Computed values

Task: estimate the WC result for a (110) film of GaN (about 8 Å thick).
Answer: valence band maximum below the vacuum level 5.6 eV

Task: estimate the SCAN result for 2H-CSi(10-10) surface (13.3 Å film, hydrogen-capped).
Answer: valence band maximum below the vacuum level 5.1 eV